Compound	Case	Theory	Remark	Result
pristine Mo(110)	reaction MoOCl4 → MoOCl3* + Cl* at a full inhibitor layer of butylphosphonic acid (bound by BuPO3H2 → PC4H10O3* + ½ H2; 5.9 per nm²), less one molecule per cell,, 1.54 nm² cell, gas at 10 Pa	transition-state theory on r2SCAN+rVV10	not checked against measurements; each molecule is taken to wait as the bound ion; from a constrained structure, not a true saddle; the adsorbed precursor is ionized, so this holds only at about one per cell; the inhibitors move aside, over an unknown barrier; the reference layer relaxed to a lower form; the top may be a constrained point on the way into the layer; with estimated vibrations	E_a(from adsorbed state, 400 °C) in the Arrhenius rate law 1.67 eV; base-10 logarithm of the Arrhenius A factor for reaction from the adsorbed precursor state in s⁻¹ at 400 °C 12.2; log10 of the first-order rate constant for reaction of the adsorbed species, in s⁻¹, at 400 °C -0.3; log₁₀ of the forward reaction rate per surface site (s⁻¹) at 400 °C, back reaction ignored -0.3
amorphous HfO₂ with 6.7 F atoms/nm²	band of the Hf-F stretch of F bonded to Hf (mixed with the antisymmetric Hf-O stretch of O bonded to three Hf; one mode per cell), 1.2 nm² cell	rev-vdW-DF2	one small patch, and a learned potential made the glass	average length of the stretching bonds 1.906 angstrom